## orthorhombic MoPtAu (space group Cmmm)
r²SCAN results
ΘD (elastic): 282.9 K

## Cd3ZnSe4 (space group R3m)
GGA-PBEsol results
ΘD (elastic): 197.1 K

## rhombohedral RuCuZn2 (space group R-3m)
PET-OMAD-S (machine-learned potential) results
ΘD (elastic): 340.7 K

## rhombohedral Zr2BiAs (space group R-3m)
r²SCAN results
ΘD (elastic): 293.8 K

## La4AlSiNO8 (space group P21/c)
GGA-PBEsol results
ΘD (elastic): 422.2 K

## orthorhombic MgAs2 (space group Cmce)
r²SCAN results
ΘD (elastic): 330.9 K

## hexagonal K2NaP (space group P63/mmc)
r²SCAN results
ΘD (elastic): 280.0 K

## Al3N2As (space group I-4m2)
r²SCAN results
ΘD (elastic): 616.5 K

## Ni5SnAs2 (space group Immm)
GGA-PBEsol results
ΘD (elastic): 361.0 K

## CdSnTe2 (space group P4/mmm), on the lattice of PbSnTe2
LDA results
ΘD (elastic): 188.1 K

## trigonal CoPdSn2 (space group P-3m1)
vdW-DF results
ΘD (elastic): 241.5 K

## hexagonal Mn3N (space group P-6m2)
GGA-PBEsol results
ΘD (elastic): 808.5 K

## orthorhombic InB6N4P3 (space group Imm2)
PET-OMat-S (machine-learned potential) results
ΘD (elastic): 919.8 K

## Be2HgSSe2 (space group Cmc21)
r²SCAN results
ΘD (elastic): 318.0 K

## rhombohedral BaTaP2 (space group R-3m)
GGA-PBEsol results
ΘD (elastic): 320.8 K

## La2InGaC2O2 (space group P3m1)
r²SCAN results
ΘD (elastic): 399.6 K